* monoclinic NiCo2Se4 (C2/m, No. 12), (001) face, 10.5 Å film: PET-OMat-S (machine-learned potential) surface energy 1.03 J/m2
* Sr2FeMoO6 (I4/m), (100) surface, 5.5 Å film: PBEsol+SOC (remark: doubtful: it includes the strain energy of another functional's geometry) surface energy 0.94 J/m2
* triclinic Ta3W2Mo2 (P-1, No. 2), (001) face, 11.9 Å film: rev-vdW-DF2 (remark: doubtful: it includes the strain energy of another functional's geometry) surface energy 3.59 J/m2
* Be3ZnO4 (I-42m), (100) surface, 8.0 Å film: HSE surface energy 3.10 J/m2